Within mBJ, ordered Sn0.2Ge0.8Te in Cm (+1% uniaxial deformation along [100]) is found to have a hole effective mass mh* harmonically averaged over directions of 0.065 m0. ordered SrMg0.5Hg1.5 in Cm was studied in r2SCAN meta-GGA, where its mean distance d_avg of the 10 nearest atoms from the Hg site equals 3.327 Å.